Computed values

r²SCAN run on low-density a-InGaZnO₄ (ρ = 5.24 g/cm³), Zn atom (with a share of the trapped electrons; neighbours O at 1.92, 1.93 and 2.37 Å; nearest metal Ga at 2.41 Å; 1.9 Å from the defect) at an O vacancy (charge 0; the missing O was bonded to 2 Ga and 1 Zn; nearest metals Ga at 1.7 Å, Ga at 1.8 Å, Zn at 1.9 Å, Zn at 2.9 Å and Zn at 3.6 Å) (remark: not checked against measurements; a learned potential made the glass; with the core hole its sign may differ) finished: initial-state Zn 1s core-level shift (CLS) from the mean Zn binding energy in the defect-free film = 0.43 eV, initial-state Zn 1s core-level shift (CLS) from the same atom's binding energy in the pristine structure = 0.56 eV
r²SCAN run on amorphous indium gallium zinc oxide with an atomic ratio of In:Ga:Zn = 2:3:1, Zn atom (bonded to 4 O; 3.53 Å from the defect) at an O vacancy (charge 0; the missing O was bonded to 1 In and 3 Ga; nearest metals In at 1.8 Å, Ga at 2.0 Å, Ga at 2.3 Å, Ga at 2.3 Å and Zn at 3.5 Å) (remark: not checked against measurements; a learned potential made the glass; with the core hole its sign may differ) finished: initial-state Zn 1s core-level shift (CLS) from the mean Zn binding energy in the defect-free film = 0.24 eV, initial-state Zn 1s core-level shift (CLS) from the same atom's binding energy in the pristine structure = 0.07 eV